| Crystal | Case | Theory | Remark | E_VBM − E_vac (top-side vacuum, k at 0.21 of Γ→K) [eV] | VBM weight on layer 1 from the bottom [%] | VBM weight on layer 2 from the bottom [%] | CB edge position (M point) vs. top vacuum level [eV] | Contribution of layer 1 from the bottom to the conduction band minimum [%] | Contribution of layer 2 from the bottom to the conduction band minimum [%] |
|---|---|---|---|---|---|---|---|---|---|
| monolayer SnSSe on monolayer GaSe, S-Sn-Se from the bottom, in AbbA BaC stacking | sites lettered from the bottom, anions in capitals, strained to a common lattice | r²SCAN+rVV10 | not checked against measurements | -5.770 | 92 | 8 | -5.119 | 2 | 98 |